Within LDA, CoV in Pm-3m ([111] axis strained by +3%, remaining dimensions unchanged) is found to have a m$_L$ (most magnetic element) of 0.035 Bohr magnetons, a strain energy E$_s$ of 10.66 meV/atom and a uniaxial stress (+ tensile, − compressive) of 10.02 GPa. Within GGA-PBEsol, CoNiPd in Imm2 (+1.6% (001) biaxial strain) is found to have a m$_L$ (most magnetic element) of 0.087 Bohr magnetons, a strain energy E$_s$ of 6.561 meV/atom and a mean biaxial stress (tension positive) of 5.449 GPa.